Task: estimate the r²SCAN+rVV10 result for the 16-formula-unit anatase TiO2 cell containing 1 substitutional Al_Ti and 1 interstitial H_i (most stable configuration found, fully relaxed cell, P1 symmetry) (remark: not checked against measurements).
Answer: effective coordination number (ECN) of aluminum 6, maximum displacement d_max of Al from its ideal site 0.04 Å, maximum displacement d_max of O from its ideal site 0.31 Å, mean distance between hydrogen and its coordinating neighbours 0.976 Å, minimum bond length around H 0.976 Å and effective coordination number (ECN) of hydrogen 1

Task: estimate the r²SCAN+rVV10 result for zinc blende AlN with Mg on 12.5% of the cation sites and Si on 12.5% of the cation sites (stress-free, one quasi-random Al36Mg6Si6N48 cell).
Answer: effective CN of Al 3.9, average bond length lav of Al 1.888 Å, effective CN of Si 3.9, average bond length lav of Si 1.770 Å, effective CN of Mg 4.0 and average bond length lav of Mg 2.030 Å